Calculations on an isolated sheet of plumbous oxide (isotropic in-plane strain of +1%) with HSE06 yield a computed smallest valence-to-conduction band gap at the same k-point of 3.323 eV. Calculations on Cd2SSe [Cm] (+0.5% biaxial strain in the (100) plane) with Stillinger-Weber (force field) yield a V/N of 26.4 Å^3/atom. Calculations on Mg3Al2O6 [R3m] with SevenNet-l3i5 (machine-learned potential) yield a lowest ω_opt(Γ) (< 0 if imaginary) of 83.60 cm-1. Calculations on orthorhombic ordered Ba0.5Ca0.5HfO3 [No. 25] with revPBE (remark: doubtful: it includes the strain energy of another functional's geometry) yield an E_f of -3.08 eV/atom.